ωB97X-D3(BJ) run on pre-reactive complex in the gas-phase reaction of WBr5 with (CH3)3CNH2 forming W((CH3)3CNH)Br4 and HBr, doublet finished: W-Br internuclear distance for the bond broken in going from reactants to products = 2.43 angstrom, Mayer bond order for the tungsten–bromine bond that undergoes cleavage in the reaction = 1.13, H-N internuclear distance for the bond broken in going from reactants to products = 1.02 angstrom, Mayer bond order for the hydrogen–nitrogen bond that undergoes cleavage in the reaction = 0.95, d(W–N) for the bond formed by the reaction = 2.30 angstrom, Mayer bond order of the W–N bond formed in the reaction = 0.42
ωB97X-D3(BJ) run on the transition state of the gas-phase protolysis W(NH2)2Br3 + NH3 → W(NH2)3Br2 + HBr, doublet path finished: breaking tungsten–bromine bond distance = 3.88 angstrom, Mayer bond order (MBO) of the W–Br bond being broken = 0.08, breaking hydrogen–nitrogen bond distance = 1.46 angstrom, Mayer bond order (MBO) of the H–N bond being broken = 0.27, forming W–N bond length = 2.03 angstrom, W–N Mayer bond order (forming bond) = 0.93
ωB97X-D3(BJ) run on pre-reactive complex in the gas-phase reaction of WBr5 with (CH3)2NNH2 forming W(CH3N(CH3)NH)Br4 and HBr, doublet finished: W-Br internuclear distance for the bond broken in going from reactants to products = 2.48 angstrom, Mayer bond order for the tungsten–bromine bond that undergoes cleavage in the reaction = 1.02, H-N internuclear distance for the bond broken in going from reactants to products = 1.02 angstrom, Mayer bond order for the hydrogen–nitrogen bond that undergoes cleavage in the reaction = 0.92, d(W–N) for the bond formed by the reaction = 2.16 angstrom, Mayer bond order of the W–N bond formed in the reaction = 1.08
ωB97X-D3(BJ) run on homogeneous gas-phase protolytic reaction between W(NH2)3Br2 and NH3 producing W(NH2)4Br and HBr finished: R_W–Br (reacting bond in reactant 1) = 2.49 angstrom, Mayer bond order of the first reactant's reacting tungsten–bromine bond = 0.90, W Hirshfeld charge (first reactant) = 0.57 e, R_H–N (reacting bond in reactant 2) = 1.01 angstrom, Mayer bond index for the H-N bond that reacts in the second reactant = 1.00